{"compound": "*Mo(NH2)F2 → *Mo(HF)(NH)F on β-Mo2N(001) (Mo/N termination)", "method": "rev-vdW-DF2", "r(N···H) of the scissile bond in the transition structure [Å]": 1.60, "r(F···H) of the newly forming bond in the transition structure [Å]": 1.02, "ν‡ (magnitude of the imaginary frequency, fixed slab) [cm⁻¹]": 92, "net adsorbate charge at the transition state from Bader analysis [e]": -0.71, "zero-point energy correction to the forward activation energy [eV]": -0.13}